- diamond cubic Si in Fd-3m, N on Si's site, net spin 1 μB at charge 0 and 0 μB at charge -1: HSE06 hybrid DFT (remark: from an extrapolated curve; such barriers missed their lab check, and real ones can be far lower) hole capture barrier E_b (classical, CCD, initial charge state q = -1) 0.33 eV
- GaN, Pd on the Ga site, total magnetic moment 2 μB for q = -1 and 1 μB for q = -2: DD-r2SCAN (remark: such barriers missed their lab check, and real ones can be far lower) E_b,n (classical, CC diagram, q = -1 before capture) 0.01 eV, electron capture barrier from Marcus theory (initial charge state -1) 0.01 eV
- monoclinic HfO2 in P21/c, Co on Hf's site, net spin 3 μB at charge +2 and 2 μB at charge +1, in a metastable form at charge +2: DD-r2SCAN (remark: the same atoms are lower as another defect; the spin is unsure; the carrier changes its orbital on the way; the host also self-traps holes; from an extrapolated curve; such barriers missed their lab check, and real ones can be far lower) hole capture barrier E_b (classical, CCD, initial charge state q = +1) 0.07 eV, activation barrier for capture of a hole at charge +1, Marcus model 0.08 eV
- AlAs, Co on the Al site, total magnetic moment 2 μB for q = 0 and 3 μB for q = -1: HSE06 hybrid DFT (remark: from an extrapolated curve; such barriers missed their lab check, and real ones can be far lower) hole capture barrier E_b (classical, CCD, initial charge state q = -1) 0.08 eV, activation barrier for capture of a hole at charge -1, Marcus model 0.04 eV
- monoclinic Ga₂O₃, As on the O site, O site with 3 Ga ligands, mean bond length 1.91 Å, net spin moment 1 μB when the charge is 0 and 0 μB when it is -1: HISS (remark: one charge is never the lowest (negative U); such barriers missed their lab check, and real ones can be far lower) E_b,n (classical, CC diagram, q = 0 before capture) 0.08 eV, electron capture barrier from Marcus theory (initial charge state 0) 0.08 eV
- α-Al₂O₃ in R-3c, #167, P on the Al site, total magnetic moment 1 μB for q = -1 and 0 μB for q = -2: HISS (remark: such barriers missed their lab check, and real ones can be far lower) E_b,n (classical, CC diagram, q = -1 before capture) 0.15 eV, electron capture barrier from Marcus theory (initial charge state -1) 0.05 eV
- 4H-SiC, Co on the Si site, Si_h site, net magnetic moment 1 μB at q = 0 and 2 μB at q = -1, not the lowest-energy form but a metastable one at q = -1: DD-r2SCAN (remark: from an extrapolated curve; such barriers missed their lab check, and real ones can be far lower) E_b,n (classical, CC diagram, q = 0 before capture) 1.96 eV, hole capture barrier E_b (classical, CCD, initial charge state q = -1) 1.06 eV
- beta-Si3N4 in P63/m, N on Si's site, net spin 0 μB at charge -3 and 1 μB at charge -4, in a metastable form at charge -3: r2SCAN meta-GGA (remark: a lower electronic state was found; one charge is never the lowest (negative U); the same atoms are lower as another defect; an unsure charge correction; one vibration describes it poorly; such barriers missed their lab check, and real ones can be far lower) E_b,n (classical, CC diagram, q = -3 before capture) 0.25 eV
- bixbyite In₂O₃, Li on the In site, In site with 6 O ligands, mean bond length 2.19 Å, net spin moment 1 μB when the charge is +1 and 0 μB when it is 0: DD-r2SCAN (remark: the same atoms are lower as another defect; the carrier changes its orbital on the way; such barriers missed their lab check, and real ones can be far lower) E_b,n (classical, CC diagram, q = +1 before capture) 0.30 eV, electron capture barrier from Marcus theory (initial charge state +1) 0.44 eV
- α-quartz SiO₂ in P3₂21, #154, Ir on the Si site, total spin moment of 3 μB in the 0 charge state and 2 μB in the -1 charge state, with a metastable structure in the -1 charge state: HSE06 hybrid DFT (remark: from an extrapolated curve; such barriers missed their lab check, and real ones can be far lower) E_b,n (classical, CC diagram, q = 0 before capture) 1.88 eV
- Ge, C–vacancy pair, total magnetic moment 0 μB for q = 0 and 1 μB for q = -1: HSE06 hybrid DFT (remark: the spin is unsure; may be a broken-symmetry spin state; the carrier changes its orbital on the way; from an extrapolated curve; such barriers missed their lab check, and real ones can be far lower) hole capture barrier E_b (classical, CCD, initial charge state q = -1) 0.00 eV, activation barrier for capture of a hole at charge -1, Marcus model 0.00 eV